DFT results

Task: estimate the r2SCAN result for N4SiSnZn2 [I-4].
Answer: mean electron effective mass 0.22 m_e

Task: estimate the r2SCAN+rVV10 result for Ag2In2S3Te [C2].
Answer: mean electron effective mass 0.12 m_e